{"formula": "bixbyite indium oxide", "case": "B interstitial defect", "xc": "DFT (r2SCAN)", "remark": "may include the filling of a band", "Eb of one added B atom [eV]": -1.01}
{"formula": "MoIr3", "sg": "Pm-3m", "xc": "DFT (r2SCAN)", "net transport spin polarization along the majority-spin direction [%]": 17, "lowest plasma frequency ωp along any direction [eV]": 6.54, "largest principal plasma frequency [eV]": 6.54, "ρλ product [10⁻¹⁶ Ω m²]": 7.5, "ρ0λ along the optimal transport axis [10⁻¹⁶ Ω m²]": 7.5, "(ρλ)_max (worst axis) [10⁻¹⁶ Ω m²]": 7.5}